{"formula": "Si3CGe2", "sg": "P3m1", "case": "As replacing Ge (site 1 of 2), substituted fraction x = 1/8", "xc": "SevenNet-l3i5 (machine-learned potential)", "substitution energy [eV]": -0.04}
{"formula": "CaGe2O5", "sg": "P-1", "case": "Re replacing Ca, substituted fraction x = 1/4", "xc": "HSE", "remark": "doubtful: it includes the strain energy of another functional's geometry", "substitution energy [eV]": 9.38}
{"formula": "Ti3AlC", "sg": "R-3m", "case": "Cd replacing Al, substituted fraction x = 1/7", "xc": "r²SCAN+SOC", "remark": "doubtful: it includes the strain energy of another functional's geometry", "substitution energy [eV]": 0.56}
{"formula": "TiTa2WN4", "sg": "P3m1", "case": "Nb substituting for Ta (site 1 of 2), 1 in 8", "xc": "r²SCAN", "substitution energy [eV]": -0.05}
{"formula": "Mg4Ta3MnN8", "sg": "R-3m", "case": "P replacing N (next to 3 Mg and 3 Ta), substituted fraction x = 1/16", "xc": "HSE", "remark": "doubtful: it includes the strain energy of another functional's geometry", "substitution energy [eV]": 3.63}
{"formula": "NbCo2Cu", "sg": "Fm-3m", "case": "Ni substituting for Cu, 1 in 8", "xc": "GGA-PBEsol", "substitution energy [eV]": 0.03}
{"formula": "PdPbF6", "sg": "R-3", "case": "Cl replacing F, substituted fraction x = 1/24", "xc": "HSE", "substitution energy [eV]": 1.57}
{"formula": "ordered HfS0.5Te1.5", "sg": "Pm", "case": "As replacing Te (site 2 of 3), substituted fraction x = 1/12", "xc": "rVV10", "substitution energy [eV]": 0.85}
{"formula": "A15 Mo3Ge", "sg": "Pm-3n", "case": "Y replacing Mo, substituted fraction x = 1/24", "xc": "HSE", "substitution energy [eV]": 1.25}
{"formula": "BaMnGa2Ge", "sg": "P2/m", "case": "Cd replacing Ga, substituted fraction x = 1/12", "xc": "r²SCAN+SOC", "substitution energy [eV]": 0.46}
{"formula": "ordered Cs0.5Rb1.5KAs", "sg": "P3m1", "case": "Sn replacing As (next to 1 Cs, 3 K and 7 Rb), substituted fraction x = 1/8", "xc": "LDA", "remark": "doubtful: it includes the strain energy of another functional's geometry", "substitution energy [eV]": 1.40}
{"formula": "rutile germanium oxide", "sg": "P4_2/mnm", "case": "Ir replacing Ge, substituted fraction x = 1/16", "xc": "LDA", "remark": "doubtful: it includes the strain energy of another functional's geometry", "substitution energy [eV]": 3.31}
{"formula": "Sc2MnS4", "sg": "C2/m", "case": "Cl replacing S (4-fold site), substituted fraction x = 1/16", "xc": "MACE-MPA-0 (machine-learned potential)", "substitution energy [eV]": -0.53}
{"formula": "cubic perovskite BaNbO3", "sg": "Pm-3m", "case": "Rb replacing Ba, substituted fraction x = 1/8", "xc": "optPBE-vdW", "remark": "doubtful: it includes the strain energy of another functional's geometry", "substitution energy [eV]": 1.26}
{"formula": "germanium(IV) nitride", "sg": "P31c", "case": "Cr replacing Ge (site 2 of 2), substituted fraction x = 1/12", "xc": "MACE-MPA-0 (machine-learned potential)", "substitution energy [eV]": 0.26}
{"formula": "LaCoC2", "sg": "Amm2", "case": "Rh replacing Co, substituted fraction x = 1/8", "xc": "r²SCAN", "substitution energy [eV]": -0.43}
{"formula": "Al6NAsSb4", "sg": "C2", "case": "Bi substituting for Sb (site 1 of 4), 1 in 16", "xc": "r²SCAN", "substitution energy [eV]": 0.73}
{"formula": "monoclinic zinc tungstate", "case": "Si replacing Zn, substituted fraction x = 1/4", "xc": "LDA", "remark": "doubtful: it includes the strain energy of another functional's geometry", "substitution energy [eV]": -0.27}
{"formula": "La2W2O9", "sg": "P-1", "case": "Gd substituting for La (site 1 of 2), 1 in 4", "xc": "SCAN+rVV10", "remark": "doubtful: it includes the strain energy of another functional's geometry", "substitution energy [eV]": 1.02}
{"formula": "SrFeCr2O8", "sg": "P-3", "case": "F replacing O (1-fold site), substituted fraction x = 1/24", "xc": "r²SCAN+rVV10", "remark": "doubtful: it includes the strain energy of another functional's geometry", "substitution energy [eV]": -0.88}
{"formula": "Sr2RhPt3Si4", "sg": "P-4m2", "case": "La replacing Sr, substituted fraction x = 1/8", "xc": "HSE", "substitution energy [eV]": -1.36}
{"formula": "Mg3CdZn2Te6", "sg": "P1", "case": "Sb substituting for Te (site 5 of 6), 1 in 24", "xc": "r²SCAN", "substitution energy [eV]": 2.20}
{"formula": "calcium ruthenium trioxide", "sg": "P6_322", "case": "Y replacing Ca, substituted fraction x = 1/6", "xc": "AM05", "remark": "doubtful: it includes the strain energy of another functional's geometry", "substitution energy [eV]": -1.59}
{"formula": "Ti6MoCo5", "sg": "Immm", "case": "Hf substituting for Ti (8-fold site), 1 in 12", "xc": "r²SCAN", "remark": "doubtful: it includes the strain energy of another functional's geometry", "substitution energy [eV]": 0.16}